First-principles data

We ran HSE06 (partly with r2SCAN force constants) + T-matrix and Boltzmann transport on a C dopant on an Al site (CAl) in wurtzite aluminium nitride (P6_3mc) (charge state -1, off-center C, free-carrier scattering neglected, defect concentration 1×10²⁰ cm⁻³) (remark: the same calculation in r2SCAN missed its lab check on dopants that give free carriers) and found that its mean phonon-defect scattering rate from the mass change alone (2 THz) is 0.034 ns⁻¹, its mean phonon-defect scattering rate from the mass change alone (3 THz) is 0.17 ns⁻¹, its mean phonon-defect scattering rate from the mass change alone (4 THz) is 0.52 ns⁻¹, its mean phonon-defect scattering rate from the mass change alone (6 THz) is 2.7 ns⁻¹, its mean phonon-defect scattering rate from the mass change alone (8 THz) is 16 ns⁻¹ and its mean phonon-defect scattering rate from the mass change alone (12 THz) is 57 ns⁻¹.

We ran r2SCAN + T-matrix and Boltzmann transport on a Zr dopant on a B site (ZrB) in zinc-blende boron monophosphide (F-43m) (charge state +1, off-center Zr, free-carrier scattering neglected, defect concentration 1×10²⁰ cm⁻³) (remark: this method missed its lab check on dopants that give free carriers) and found that its mean phonon-defect scattering rate from the mass change alone (1.5 THz) is 0.27 ns⁻¹, its mean phonon-defect scattering rate from the mass change alone (2 THz) is 0.98 ns⁻¹, its mean phonon-defect scattering rate from the mass change alone (3 THz) is 8.0 ns⁻¹, its mean phonon-defect scattering rate from the mass change alone (4 THz) is 66 ns⁻¹, its mean phonon-defect scattering rate from the mass change alone (6 THz) is 200 ns⁻¹ and its mean phonon-defect scattering rate from the mass change alone (8 THz) is 81 ns⁻¹.

When a Bi dopant on an As site (BiAs) in cubic gallium monoarsenide (neutral, defect concentration 1 × 10²⁰ cm⁻³) is calculated with HSE06 (partly with r2SCAN force constants) + T-matrix and Boltzmann transport (remark: the same calculation in r2SCAN missed its lab check), the mean phonon-defect scattering rate from the mass change alone (0.5 THz) is 0.041 ns⁻¹, the mean phonon-defect scattering rate from the mass change alone (1 THz) is 1.0 ns⁻¹, the mean phonon-defect scattering rate from the mass change alone (1.5 THz) is 15 ns⁻¹, the mean phonon-defect scattering rate from the mass change alone (2 THz) is 62 ns⁻¹, the mean phonon-defect scattering rate from the mass change alone (3 THz) is 18 ns⁻¹ and the mean phonon-defect scattering rate from the mass change alone (4 THz) is 15 ns⁻¹.

When a Zn dopant on an Al site (ZnAl) in zinc-blende aluminum monophosphide (1E20 defects/cc, defect charge -1, free-carrier scattering off) is calculated with PBEsol (partly with r2SCAN force constants) + T-matrix and Boltzmann transport (remark: the same calculation in r2SCAN missed its lab check on dopants that give free carriers), the mean phonon-defect scattering rate from the mass change alone (1 THz) is 0.095 ns⁻¹, the mean phonon-defect scattering rate from the mass change alone (1.5 THz) is 0.64 ns⁻¹, the mean phonon-defect scattering rate from the mass change alone (2 THz) is 3.2 ns⁻¹, the mean phonon-defect scattering rate from the mass change alone (3 THz) is 63 ns⁻¹, the mean phonon-defect scattering rate from the mass change alone (4 THz) is 41 ns⁻¹ and the mean phonon-defect scattering rate from the mass change alone (6 THz) is 25 ns⁻¹.